compound, symmetry, system, theory, remark, smallest-magnitude principal value of the ²⁷Al hyperfine tensor [MHz], aluminum-27 A-tensor principal value ranked second by magnitude [MHz], largest-magnitude principal value of the ²⁷Al hyperfine tensor [MHz]
wurtzite AlN, P63mc, "Au on Al's site, charge 0, spin 1, about C1 symmetry, nucleus: Al with 4 N at 1.86 to 1.89 Å, 3.25 Å from the atom with the most spin", hybrid DFT (HSE06), the isotropic part lacks core polarization, -7.49, -8.06, -8.49
α-alumina, -, "(C_Al + Zr_Al) complex, charge +1, spin 1/2, about C3 symmetry, nucleus: Al with 6 O at 1.77 to 2.21 Å, 3.0 Å from the atom with the most spin, mean of 3 alike", hybrid DFT (HSE06), this charge is never the stable one; the isotropic part lacks core polarization, 5.01, 5.35, 8.54